First-principles data

A 2D sheet of ordered In0.5Ga0.5Se (constrained to the InGaS2 lattice) was studied in GGA-PBE (remark: doubtful), where its CBM depth below vacuum equals 3.29 eV.

A 2D sheet of tungsten diselenide (WSe2) (constrained to the WS2 lattice) was studied in r²SCAN, where its CBM depth below vacuum equals 3.49 eV.

A 2D sheet of AsSbSeTe2 was studied in RPBE+D3, where its CBM depth below vacuum equals 4.10 eV.

A 2D sheet of GeCrTe3 was studied in GGA-PBE, where its CBM depth below vacuum equals 4.59 eV.

Within LDA, a 2D sheet of boron nitride (BN) is found to have a CBM depth below vacuum of 1.53 eV.

A 2D sheet of BiSb3Se4Te2 (under an in-plane biaxial strain of +1.6%) was studied in GGA-PBEsol, where its CBM depth below vacuum equals 5.05 eV.

A sheet of Hf2ZrS4Se2 was studied in r²SCAN, where its CBM depth below vacuum equals 5.06 eV.

Within GGA-PBEsol, a 2D sheet of lead monoxide (PbO) (uniaxial strain of -3% in the sheet plane, transverse to the shortest primitive vector) is found to have a CBM depth below vacuum of 2.04 eV.